Calculated properties

According to PBEsol, BaCu2Al2 (I4/mmm) has a volume per atom of 20.4 Å³ per atom.
According to r2SCAN+rVV10, PbIn₂Zr₂S₄ (#164) has a volume per atom of 24.6 Å³ per atom.
At the r2SCAN+rVV10 level, CaGa₂Br₅Cl (#19) shows a volume per atom of 29.0 Å³ per atom.
At the HSE06+D3 level, AgGa₂SbTe₂ (#36) shows a volume per atom of 28.7 Å³ per atom.